First-principles data

HSE06 run on HfSn2O6 (Pnnm, #58) finished: calculated least direct gap = 3.70 eV, calculated band gap with spin-orbit coupling = 3.71 eV
r2SCAN+rVV10 run on Pb7HfSn8Te16 (C2/m, #12), (001) facet finished: surface energy = 0.36 J/m²